First-principles data

Compound	Space group	System	Method	Cell volume per atom [Å³/atom]
ordered SnS$_{1.5}$Se$_{0.5}$	P3m1, no. 156	(0001) in-plane biaxial strain of +0.5%	PBEsol+D3(BJ)	21.9
ZrTa	P-3m1, no. 164	-	DFT (PBEsol)	19.9